[PBEsol] Y3BiO6 (space group No. 148): lowest optical phonon at the zone centre (negative if imaginary) = 52.69 cm⁻¹, mean electronic relative permittivity = 4.738, long-wavelength refractive index (mean over directions) = 2.177, birefringence (extraordinary less ordinary index) = -0.025
[r2SCAN] Pd4NiCuSn2 (space group No. 47): lowest optical phonon at the zone centre (negative if imaginary) = 83.85 cm⁻¹